First-principles data

formula; symmetry; system; functional; density of states within about 0.4 eV of the Fermi level [states/eV per atom]
CaYAuSn; F-43m; Zr-for-Ca substitution, 12.5% Zr substitution; HSE06; 0.363